DFT results

CH2CO(ads) on RuAl(110) with Al/Ru termination by detailed balance with unit sticking on r²SCAN+rVV10//rev-vdW-DF2 (remark: the same calculation in rev-vdW-DF2 missed its lab check on binding energies; some starts fell apart, so it may be short-lived; the slab's lower magnetic state isn't used) -> common logarithm of the desorption rate coefficient k_des in s⁻¹ at 200 °C -6.6, common logarithm of the desorption rate coefficient k_des in s⁻¹ at 300 °C -2.4, common logarithm of the desorption rate coefficient k_des in s⁻¹ at 400 °C 0.5
clean Ag(111) single-crystal surface, ordered monolayer of the phosphonic acid C6H6F9O3P (R-PO(OH)2 → RPO3H* + ½ H2, R = 1H,1H,2H,2H-perfluorohexyl), 3.47 molecules per nm², 1 per cell by rev-vdW-DF2 -> number of gauche defects in the chains 0 per cell, mean molecule–substrate bond count 3 per molecule, mean O_ads–Ag_surf bond length 2.39 Å
F-terminated Si(110) with one F per top-layer Si atom, etch step F(g) → F (on its neighbour Si), with the surface's Si-Si parted (the first reaction of F• near the Si-Si chain bond of (*Si)(*SiF)2SiF), 1.25 nm² cell by HSE06-D3(BJ)//r²SCAN+rVV10 with a ωB97M-V cluster correction (remark: not checked against measurements) -> ΔE_rxn (separated reactants → product) -3.45 eV
monoclinic Al7BN8 in Cm, Cd incorporated on the B sublattice, an ordered alloy by DD-RSH-CAM -> d_min(Cd–N), q = +1 2.12 Å, Cd displacement from the ideal lattice site, charge state +1 0.20 Å, d_min(Cd–N), q = 0 2.17 Å, Cd displacement from the ideal lattice site, charge state 0 0.19 Å, d_min(Cd–N), q = -1 2.19 Å, Cd displacement from the ideal lattice site, charge state -1 0.08 Å
WF on Si-terminated tetragonal WSi2(112) in the presence of preadsorbed oxygen (9.6 × 10¹⁴ atoms/cm²), 1.24 nm² cell by RPBE//rev-vdW-DF2 (remark: the same calculation in rev-vdW-DF2 missed its lab check on clean surfaces; the surface itself rearranges; the layer rearranges into a lower form than its reference; an adsorbed state may be short-lived; the search may have missed a lower arrangement of the layer; may include a further rebuilding of the surface) -> formation energy E_f with respect to solid tungsten and gaseous HF and H2 -0.08 eV, E_ads − E_ads(clean surface), positive if weaker 0.75 eV
amorphous indium-zinc oxide (2:1 In:Zn), O atom (bonded to 2 In and 2 Zn; 2.95 Å from the defect) at interstitial H (charge -1; as H on metal; nearest metals Zn at 1.7 Å, In at 1.9 Å, In at 2.7 Å, In at 3.1 Å and In at 3.2 Å) by HSE06 on r²SCAN geometries (remark: such values missed their lab check; a learned potential made the glass; usually not the lowest form at this charge) -> ¹⁷O quadrupole coupling constant (C_Q) 3.32 MHz
amorphous In-Zn oxide (In:Zn = 1:1), O atom (bonded to 3 In and 1 Zn; 3.68 Å from the defect) at interstitial H (charge -1; as a hydroxyl; nearest metals Zn at 2.4 Å, Zn at 2.5 Å, Zn at 2.8 Å, Zn at 2.8 Å and Zn at 2.8 Å) by HSE06 on r²SCAN geometries (remark: such values missed their lab check; a learned potential made the glass; it may ionize in a larger cell; metals trap two of the electrons, and in HSE06 such forms are almost never as stable as charge +1) -> ¹⁷O quadrupole coupling constant (C_Q) -2.41 MHz
an adlayer of C2H4 on Ir(100), 1.19 nm² cell by optB88-vdW//rev-vdW-DF2 -> coverage-averaged adsorption energy at 5.9/nm², per adsorbate, negative when stable -1.35 eV, coverage-averaged adsorption energy at 6.7/nm², per adsorbate, negative when stable -1.26 eV